First-principles data

Task: estimate the PET-MAD-S 1.6 (machine-learned potential) result for hexagonal InS (space group P-6m2, no. 187) (under 1.5 GPa) (remark: doubtful: it includes the strain energy of another functional's geometry).
Answer: relative enthalpy ΔH vs. the C2/m polymorph 5.98 meV/atom